DFT-PBEsol predicts that a Cr3Si-type Nb3Os(210) slab has a work function φ of 4.22 eV.
r2SCAN+rVV10 predicts that a Ta6Mo(20-3) slab (#12) has a work function φ of 4.93 eV.